Calculated properties

Crystal & Symmetry & Theory & K$_0$ [GPa] \\
\hline
GePbCSn & Pmm2, #25 & PET-OMat-S (machine-learned potential) & 51 \\